Q: What does r2SCAN+rVV10 give for initially bare Ni(100), after adsorbing 4.2 N per nm² (0.96 nm² cell) (remark: from a provisional projection; its electronic state is in doubt)?
A: The mean ICOHP per N-Ni bond, added N with 4 Ni neighbors is -3.38 eV and the mean N-Ni bond order (ICOBI) for added N bonded to 4 Ni is 0.47.